First-principles data

crystal, case, functional, remark, result
"hydroxylated α-Al2O3(1-102), with 4.1 terminal OH and 4.1 bridging OH per nm², after adsorbing 0.8 HCl per nm²", A = 1.22 nm² per surface cell, r2SCAN+rVV10, the starting surface has a lower form, "nbb,broken per simulation cell 0"
gaseous Ru(CO)(PMe3), name: carbonyl(trimethylphosphine)ruthenium, binary-encounter-Bethe (BEB) theory on G0W0 levels//ωB97X-D3(BJ), not checked against measurements; a ground state's spin is unsure, maximum of the total ionization cross section σ_ion(E) for electron collisions 26.5 Å²; electron energy at which the ionization cross section peaks 68 eV